Simulation summary

formula  space group  functional  density [g/cm³]  energy above competing phases [meV/atom]  cohesive energy [eV/atom]
BaU2O7 (barium diuranate)  I4/mmm  r2SCAN  8.12  143  6.52